Simulation summary

According to dielectric-dependent range-separated hybrid r²SCAN, N_ad on the S-terminated surface of free-standing monolayer MoSSe (Janus 2H) has a lowest-energy charge state for a mid-gap Fermi level of 0.00 e, a highest thermodynamically stable charge state of 1 e and a most negative thermodynamically stable charge of -1 e.

According to a mean-field microkinetic model on optB88-vdW//rev-vdW-DF2 (worse than guessing on published processes), thermal ALD Mo on Mo(110), pulse sequence Mo(CH$_2$CHCHCH$_2$)$_3$ → O$_3$ → H$_2$ (doses: 10 Pa for 2 s then 100 Pa for 10 s then 100 Pa for 10 s, with 5 s purges) (remark: this model missed its lab check; depends on steps whose barriers are unknown; the precursor already loosens a ligand as it lands; the model has no sink for the precursor's carbon, so any that stays limits growth; saturation is unsure, as dense layers rebuild the surface) has a lowest deposition temperature within the ALD window, scanned from 50 to 400 °C of 375 °C.